Relaxed structures from a DFT study of WCl5 adsorbed on bare bixbyite In2O3(111)

They can include metastable forms and reference structures, such as a clean host or a free molecule. Learned potentials proposed many of the starting structures, and made any amorphous part.

A slab (5 Cl, 48 In, 72 O and 1 W atoms, net moment 1 μB), relaxed in r2SCAN+rVV10 with the first 40 atoms held:
126
Lattice="14.3236 0 0 -7.1618 12.4046 0 0 0 29" pbc="T T F"
O -0.072 6.263 5
O 1.769 9.211 5
O -1.705 9.331 5
O 3.417 6.011 5.369
O -3.668 6.436 5.37
O 0.243 12.359 5.369
O 10.505 0.03 5.508
O 8.788 2.981 5.468
O 1.933 3.287 5.507
O 5.347 3.3 5.468
O 7.343 6.12 5.468
O 9.039 9.083 5.508
In -0.003 8.268 5.784
In 6.966 1.944 5.857
In 9.152 5.06 5.857
In 5.36 5.396 5.857
In -1.804 5.543 5.966
In 3.259 8.071 5.965
In -1.462 11.191 5.966
In 10.611 2.016 6.104
In 3.6 2.203 6.105
In 1.517 5.307 6.093
In 7.268 8.181 6.105
In -3.327 8.433 6.094
In 1.802 11.065 6.093
In 0.326 2.225 6.333
In -5.4 11.005 6.333
In 5.066 11.575 6.333
O 1.904 0.682 6.372
O 12.775 1.308 6.37
O 6.798 10.41 6.373
O 5.116 0.781 6.595
O 11.085 4.04 6.595
O 5.277 7.579 6.595
O -0.346 4.232 6.854
O 3.665 9.989 6.854
O -3.326 10.585 6.854
O 1.596 7.308 7.069
O -1.633 7.364 7.07
O 0.03 10.133 7.069
O 7.209 2.208 7.949
O 5.45 5.045 7.951
O 8.811 5.161 7.954
O 10.526 1.809 8.242
O 3.467 2.389 8.228
O 7.495 8.205 8.236
O 1.92 4.873 8.377
O -3.912 8.292 8.368
O 1.981 11.643 8.37
O 0.287 1.971 8.481
O -5.601 11.133 8.48
O 5.288 11.677 8.473
In 5.605 7.106 8.736
In 2.052 0.827 8.791
In 5.343 1.292 8.752
In 10.534 3.98 8.758
In 6.854 10.216 8.807
In 12.571 1.332 8.889
In -0.007 4.13 8.981
In 7.156 4.141 8.961
In -3.571 10.331 8.968
In 3.579 10.347 8.972
In 1.736 6.931 9.129
In -2.047 7.436 9.118
In 0.307 10.454 9.123
In 8.692 1.154 9.154
In 3.785 4.285 9.181
In 8.979 6.972 9.187
O -0.311 6.278 9.49
O 1.91 9.02 9.527
O 5.191 9.016 9.542
O -1.57 9.524 9.48
O -1.934 3.354 9.626
O -3.26 12.374 9.569
O 6.804 0.059 9.696
O 10.861 5.868 9.716
O 3.801 6.455 9.703
O 5.505 3.121 9.981
O 8.852 3.243 9.966
O 7.099 6.074 9.98
O 1.652 0.937 10.84
O 7.056 10.573 10.908
O 12.668 0.848 10.991
O 0.333 4.04 11.105
O -3.842 10.094 11.087
O 3.644 10.706 11.113
O 8.983 0.719 11.257
O 3.228 4.226 11.339
O 9.212 7.492 11.339
O 0.357 10.285 11.533
In -0.326 6.052 11.631
O 1.536 6.99 11.594
O -1.913 7.585 11.582
In -1.762 9.661 11.615
In 2.101 9.169 11.687
In 5.364 9.472 11.729
In 7.047 0.084 11.842
In 10.724 6.068 11.848
In 3.674 6.239 11.833
In -3.811 12.253 11.828
In -1.541 2.963 11.883
In 10.887 0.226 12.026
In 1.809 2.75 11.976
In 8.63 9.485 11.962
In 0.077 0.048 12.053
In 8.902 2.906 12.062
In 5.162 3.215 12.084
In 7.35 6.307 12.08
O 3.817 8.222 12.383
O -1.884 11.582 12.437
O 6.956 2.149 12.472
O 10.848 2.302 12.485
O -1.935 4.986 12.455
O 8.965 4.985 12.481
O 5.518 5.295 12.463
O 6.934 8.31 12.525
O 3.659 1.836 12.568
O 0.077 1.992 12.917
O -5.47 11.362 12.9
O 5.484 11.352 13.258
Cl 2.638 11.378 14.013
Cl 12.171 1.234 15.131
Cl 5.065 9.011 15.112
W 5.14 11.322 15.066
Cl 7.234 11.357 15.869
Cl 3.906 11.298 17.013

A slab (5 Cl, 48 In, 72 O and 1 W atoms, net moment 1 μB), relaxed in r2SCAN+rVV10 with the first 40 atoms held:
126
Lattice="14.3236 0 0 -7.1618 12.4046 0 0 0 29" pbc="T T F"
O -0.072 6.263 5
O 1.769 9.211 5
O -1.705 9.331 5
O 3.417 6.011 5.369
O -3.668 6.436 5.37
O 0.243 12.359 5.369
O 10.505 0.03 5.508
O 8.788 2.981 5.468
O 1.933 3.287 5.507
O 5.347 3.3 5.468
O 7.343 6.12 5.468
O 9.039 9.083 5.508
In -0.003 8.268 5.784
In 6.966 1.944 5.857
In 9.152 5.06 5.857
In 5.36 5.396 5.857
In -1.804 5.543 5.966
In 3.259 8.071 5.965
In -1.462 11.191 5.966
In 10.611 2.016 6.104
In 3.6 2.203 6.105
In 1.517 5.307 6.093
In 7.268 8.181 6.105
In -3.327 8.433 6.094
In 1.802 11.065 6.093
In 0.326 2.225 6.333
In -5.4 11.005 6.333
In 5.066 11.575 6.333
O 1.904 0.682 6.372
O 12.775 1.308 6.37
O 6.798 10.41 6.373
O 5.116 0.781 6.595
O 11.085 4.04 6.595
O 5.277 7.579 6.595
O -0.346 4.232 6.854
O 3.665 9.989 6.854
O -3.326 10.585 6.854
O 1.596 7.308 7.069
O -1.633 7.364 7.07
O 0.03 10.133 7.069
O 7.206 2.201 7.943
O 5.449 5.042 7.942
O 8.812 5.156 7.952
O 3.464 2.387 8.225
O 7.496 8.203 8.233
O 10.525 1.804 8.251
O 1.923 4.879 8.368
O -3.916 8.285 8.363
O 1.971 11.65 8.368
O 0.296 1.97 8.479
O -5.599 11.135 8.474
O 5.291 11.685 8.467
In 5.605 7.104 8.732
In 2.054 0.826 8.797
In 5.344 1.291 8.751
In 10.532 3.964 8.768
In 6.856 10.22 8.794
In 12.58 1.331 8.895
In 7.145 4.139 8.943
In 0.006 4.14 8.974
In -3.577 10.327 8.965
In 3.569 10.366 8.983
In 1.745 6.948 9.136
In -2.05 7.433 9.12
In 0.308 10.446 9.136
In 8.69 1.148 9.178
In 3.782 4.281 9.173
In 8.979 6.964 9.187
O -0.301 6.284 9.488
O 1.928 9.026 9.547
O 5.187 9.027 9.506
O -1.588 9.528 9.456
O -1.908 3.357 9.594
O -3.26 12.374 9.57
O 6.808 0.074 9.701
O 10.863 5.851 9.714
O 3.805 6.44 9.686
O 8.816 3.229 9.945
O 5.497 3.12 9.973
O 7.095 6.071 9.974
O 1.649 0.931 10.847
O 7.073 10.565 10.89
O 12.702 0.828 11.001
O 0.344 4.048 11.104
O -3.853 10.101 11.085
O 3.642 10.758 11.113
O 8.971 0.696 11.328
O 3.221 4.214 11.331
O 9.226 7.485 11.326
O -1.921 7.591 11.547
O 0.323 10.284 11.459
In -0.313 6.08 11.633
O 1.545 7.002 11.599
In -1.77 9.664 11.596
In 2.114 9.193 11.743
In 5.376 9.45 11.674
In 7.029 0.064 11.849
In -1.51 3.002 11.848
In 10.727 6.051 11.846
In 3.679 6.219 11.819
In -3.821 12.247 11.836
In 10.91 0.285 12.034
In 1.801 2.742 11.985
In 8.85 2.932 12.041
In 8.63 9.473 11.962
In 0.079 0.034 12.061
In 5.148 3.206 12.078
In 7.341 6.308 12.079
O 10.836 2.45 12.186
O 3.872 8.182 12.304
O 6.932 2.142 12.469
O -1.906 5.02 12.469
O 8.95 4.998 12.485
O 5.52 5.273 12.455
O 6.946 8.301 12.519
O -1.901 11.574 12.45
O 3.647 1.83 12.577
O 0.059 1.988 12.922
O -5.485 11.353 12.909
O 5.374 11.028 13.269
Cl 2.386 10.427 14.021
Cl 11.278 0.809 14.539
W 4.821 10.862 14.995
Cl 5.167 8.635 15.31
Cl 6.797 11.485 15.914
Cl 3.596 11.158 16.921

A slab (5 Cl, 48 In, 72 O and 1 W atoms, net moment 1 μB), relaxed in r2SCAN+rVV10 with the first 40 atoms held:
126
Lattice="14.3236 0 0 -7.1618 12.4046 0 0 0 29" pbc="T T F"
O -0.072 6.263 5
O 1.769 9.211 5
O -1.705 9.331 5
O 3.417 6.011 5.369
O -3.668 6.436 5.37
O 0.243 12.359 5.369
O 10.505 0.03 5.508
O 8.788 2.981 5.468
O 1.933 3.287 5.507
O 5.347 3.3 5.468
O 7.343 6.12 5.468
O 9.039 9.083 5.508
In -0.003 8.268 5.784
In 6.966 1.944 5.857
In 9.152 5.06 5.857
In 5.36 5.396 5.857
In -1.804 5.543 5.966
In 3.259 8.071 5.965
In -1.462 11.191 5.966
In 10.611 2.016 6.104
In 3.6 2.203 6.105
In 1.517 5.307 6.093
In 7.268 8.181 6.105
In -3.327 8.433 6.094
In 1.802 11.065 6.093
In 0.326 2.225 6.333
In -5.4 11.005 6.333
In 5.066 11.575 6.333
O 1.904 0.682 6.372
O 12.775 1.308 6.37
O 6.798 10.41 6.373
O 5.116 0.781 6.595
O 11.085 4.04 6.595
O 5.277 7.579 6.595
O -0.346 4.232 6.854
O 3.665 9.989 6.854
O -3.326 10.585 6.854
O 1.596 7.308 7.069
O -1.633 7.364 7.07
O 0.03 10.133 7.069
O 8.788 5.163 7.941
O 7.21 2.193 7.959
O 5.452 5.059 7.959
O 10.526 1.813 8.22
O 3.475 2.37 8.239
O 7.483 8.206 8.232
O 1.945 4.857 8.361
O -3.914 8.311 8.39
O 1.957 11.642 8.358
O 0.305 1.98 8.46
O -5.572 11.126 8.481
O 5.278 11.677 8.473
In 10.528 3.986 8.741
In 2.045 0.822 8.803
In 5.357 1.294 8.776
In 12.578 1.359 8.836
In 5.596 7.129 8.758
In 6.852 10.215 8.828
In 0.004 4.123 8.966
In 7.16 4.147 8.971
In -3.548 10.332 8.993
In 3.563 10.34 8.984
In 1.743 6.909 9.117
In -2.047 7.412 9.116
In 0.286 10.461 9.126
In 8.722 1.159 9.154
In 3.791 4.28 9.195
In 8.966 6.981 9.184
O -0.287 6.25 9.45
O 1.869 8.994 9.492
O -1.58 9.524 9.494
O -1.934 3.397 9.578
O 5.172 9.034 9.583
O -3.247 12.374 9.612
O 10.815 5.864 9.685
O 3.8 6.446 9.726
O 6.821 0.08 9.786
O 5.503 3.134 9.973
O 8.871 3.249 9.962
O 7.104 6.085 9.992
O 1.596 0.916 10.845
O 12.72 0.956 10.885
O 7.151 10.515 10.874
O 0.352 4.017 11.082
O 3.463 10.675 11.115
O 9.171 0.748 11.223
O -3.688 10.172 11.224
O 9.235 7.534 11.336
O 3.243 4.218 11.383
O -1.928 7.47 11.391
O 0.286 10.28 11.476
In -0.321 6.007 11.597
O 1.528 6.971 11.583
In 2.064 9.105 11.636
In -1.717 9.521 11.671
In 10.732 6.053 11.819
In -3.91 12.263 11.805
In 7.289 0.089 11.884
In -1.516 2.954 11.868
In 3.706 6.247 11.858
In 5.351 9.589 11.852
In 11.069 0.19 12.016
In 1.803 2.726 11.976
In 8.639 9.474 12.007
In 14.297 -0.001 12.139
In 9.014 2.902 12.062
In 5.204 3.199 12.078
In 7.358 6.33 12.093
O 7.033 2.17 12.363
O -1.929 4.962 12.443
O 3.804 8.232 12.437
O 3.693 1.786 12.5
O 8.988 4.995 12.458
O 5.542 5.281 12.471
O 10.923 2.259 12.618
O 6.923 8.311 12.589
O 0.086 1.995 12.945
O -5.491 11.353 12.911
O 5.398 11.439 12.938
O -1.772 11.774 12.915
Cl -1.578 9.12 14.15
Cl 0.958 11.806 14.186
W -1.574 11.633 14.748
Cl 5.65 1.433 15.292
Cl -3.74 11.442 15.327
Cl -0.729 10.838 16.713

A slab (5 Cl, 48 In, 72 O and 1 W atoms, net moment 1 μB), relaxed in r2SCAN+rVV10 with the first 40 atoms held:
126
Lattice="14.3236 0 0 -7.1618 12.4046 0 0 0 29" pbc="T T F"
O -0.072 6.263 5
O 1.769 9.211 5
O -1.705 9.331 5
O 3.417 6.011 5.369
O -3.668 6.436 5.37
O 0.243 12.359 5.369
O 10.505 0.03 5.508
O 8.788 2.981 5.468
O 1.933 3.287 5.507
O 5.347 3.3 5.468
O 7.343 6.12 5.468
O 9.039 9.083 5.508
In -0.003 8.268 5.784
In 6.966 1.944 5.857
In 9.152 5.06 5.857
In 5.36 5.396 5.857
In -1.804 5.543 5.966
In 3.259 8.071 5.965
In -1.462 11.191 5.966
In 10.611 2.016 6.104
In 3.6 2.203 6.105
In 1.517 5.307 6.093
In 7.268 8.181 6.105
In -3.327 8.433 6.094
In 1.802 11.065 6.093
In 0.326 2.225 6.333
In -5.4 11.005 6.333
In 5.066 11.575 6.333
O 1.904 0.682 6.372
O 12.775 1.308 6.37
O 6.798 10.41 6.373
O 5.116 0.781 6.595
O 11.085 4.04 6.595
O 5.277 7.579 6.595
O -0.346 4.232 6.854
O 3.665 9.989 6.854
O -3.326 10.585 6.854
O 1.596 7.308 7.069
O -1.633 7.364 7.07
O 0.03 10.133 7.069
O 7.223 2.219 7.958
O 5.451 5.048 7.955
O 8.797 5.139 7.969
O 10.502 1.839 8.245
O 3.47 2.376 8.235
O 7.483 8.186 8.237
O 1.941 4.857 8.351
O -3.917 8.291 8.372
O 1.982 11.641 8.358
O 0.309 1.985 8.467
O -5.593 11.131 8.47
O 5.281 11.681 8.47
In 5.583 7.127 8.74
In 2.04 0.816 8.835
In 5.334 1.286 8.752
In 12.58 1.364 8.827
In 10.531 4.009 8.779
In 6.858 10.215 8.839
In 0.007 4.131 8.969
In 7.145 4.133 8.98
In -3.572 10.326 8.996
In 3.579 10.331 8.97
In 1.74 6.906 9.108
In -2.028 7.462 9.113
In 0.304 10.452 9.122
In 8.707 1.141 9.155
In 3.787 4.276 9.188
In 8.965 6.968 9.192
O -0.291 6.254 9.448
O 1.894 8.988 9.474
O -1.577 9.576 9.492
O -1.934 3.404 9.576
O 5.186 9.029 9.58
O -3.264 12.37 9.593
O 6.832 0.092 9.677
O 3.798 6.447 9.709
O 10.815 5.893 9.756
O 5.505 3.113 9.993
O 7.058 6.059 10.003
O 8.855 3.256 10.055
O 1.625 0.908 10.883
O 12.726 0.972 10.875
O 7.142 10.532 10.888
O 0.338 4.036 11.096
O -3.83 10.021 11.13
O 3.503 10.686 11.09
O 9.048 0.631 11.314
O 3.217 4.218 11.342
O -1.846 7.585 11.347
O 9.076 7.403 11.359
O 0.384 10.309 11.475
In -0.312 6.039 11.601
O 1.545 6.966 11.554
In 2.082 9.107 11.615
In -1.729 9.65 11.696
In 7.029 0.057 11.803
In -1.533 2.986 11.848
In 3.641 6.249 11.837
In -3.487 6.328 11.882
In 5.341 9.643 11.855
In -3.841 12.237 11.862
In 11.086 0.181 11.974
In 1.786 2.724 11.996
In 8.64 9.487 12.031
In 8.946 2.663 12.07
In 5.143 3.203 12.088
In 7.149 6.486 12.063
In 0.004 0.009 12.168
O -1.961 5.017 12.412
O 3.815 8.239 12.415
O -1.896 11.616 12.401
O 6.951 2.109 12.46
O 5.473 5.302 12.483
O 3.649 1.839 12.593
O 10.898 2.233 12.583
O 6.889 8.417 12.668
O 0.044 2.017 12.945
O -5.459 11.364 12.954
O 5.399 11.477 12.957
Cl 8.875 4.938 13.282
O -3.62 7.633 13.72
Cl -0.794 8.731 14.056
W -2.932 8.168 15.217
Cl -3.137 10.393 15.579
Cl -1.652 6.723 16.414
Cl 9.591 7.733 16.561

A slab (48 In and 72 O atoms), relaxed in r2SCAN+rVV10 with the first 40 atoms held:
120
Lattice="14.3236 0 0 -7.1618 12.4046 0 0 0 25" pbc="T T F"
O -0.072 6.263 5
O 1.769 9.211 5
O -1.705 9.331 5
O 3.417 6.011 5.369
O -3.668 6.436 5.37
O 0.243 12.359 5.369
O 10.505 0.03 5.508
O 8.788 2.981 5.468
O 1.933 3.287 5.507
O 5.347 3.3 5.468
O 7.343 6.12 5.468
O 9.039 9.083 5.508
In -0.003 8.268 5.784
In 6.966 1.944 5.857
In 9.152 5.06 5.857
In 5.36 5.396 5.857
In -1.804 5.543 5.966
In 3.259 8.071 5.965
In -1.462 11.191 5.966
In 10.611 2.016 6.104
In 3.6 2.203 6.105
In 1.517 5.307 6.093
In 7.268 8.181 6.105
In -3.327 8.433 6.094
In 1.802 11.065 6.093
In 0.326 2.225 6.333
In -5.4 11.005 6.333
In 5.066 11.575 6.333
O 1.904 0.682 6.372
O 12.775 1.308 6.37
O 6.798 10.41 6.373
O 5.116 0.781 6.595
O 11.085 4.04 6.595
O 5.277 7.579 6.595
O -0.346 4.232 6.854
O 3.665 9.989 6.854
O -3.326 10.585 6.854
O 1.596 7.308 7.069
O -1.633 7.364 7.07
O 0.03 10.133 7.069
O 5.443 5.028 7.938
O 7.231 2.207 7.966
O 8.816 5.133 7.994
O 3.475 2.388 8.227
O 10.491 1.856 8.258
O 1.954 4.848 8.34
O 7.504 8.179 8.251
O -3.922 8.281 8.378
O -5.614 11.165 8.449
O 1.969 11.605 8.37
O 0.297 1.983 8.467
O 5.289 11.674 8.483
In 5.341 1.283 8.75
In 5.575 7.14 8.713
In 2.039 0.83 8.826
In 12.57 1.354 8.839
In 10.557 4.051 8.813
In 6.895 10.21 8.919
In 0.016 4.118 8.954
In 7.142 4.135 8.969
In -3.59 10.346 8.95
In 3.586 10.322 8.979
In 8.704 1.105 9.135
In 1.756 6.9 9.098
In -1.99 7.473 9.115
In 3.795 4.274 9.177
In 8.989 6.942 9.238
In 0.262 10.405 9.151
O -0.249 6.225 9.416
O 1.88 8.982 9.498
O -1.631 9.591 9.536
O 3.9 0.007 9.573
O -1.928 3.397 9.594
O 5.197 9.025 9.59
O 6.834 0.066 9.694
O 3.801 6.44 9.706
O -3.425 5.95 9.787
O 5.518 3.106 9.996
O 6.968 6.059 9.962
O 8.846 3.274 10.084
O 1.598 0.919 10.877
O 12.693 0.981 10.901
O -4.007 10.162 10.973
O 7.184 10.496 10.97
O 0.343 4.002 11.088
O 3.525 10.658 11.107
O 9.046 0.558 11.301
O 3.231 4.205 11.347
O -1.578 7.602 11.333
O 8.992 6.978 11.459
In -0.251 5.985 11.569
O 1.591 6.943 11.605
In 2.096 9.098 11.633
O 0.34 10.225 11.613
In 3.644 6.233 11.834
In -2.062 9.578 11.81
In -3.885 12.247 11.826
In -0.155 12.33 11.811
In -1.556 3 11.854
In 5.405 9.644 11.884
In 11.087 0.151 11.986
In 8.918 2.54 12.024
In 1.775 2.709 12.011
In 7.025 6.538 11.998
In -3.339 6.598 12.012
In 5.134 3.164 12.073
In -7.143 12.376 12.186
In 8.863 9.398 12.335
O -1.962 5.053 12.432
O 3.875 8.22 12.406
O -1.96 11.572 12.432
O 6.952 2.055 12.487
O 5.499 5.255 12.531
O 3.638 1.831 12.604
O 10.846 2.252 12.617
O 6.966 8.426 12.747
O 0.018 2.014 12.95
O -3.581 8.464 13
O -5.439 11.406 13.031
O 5.392 11.482 13
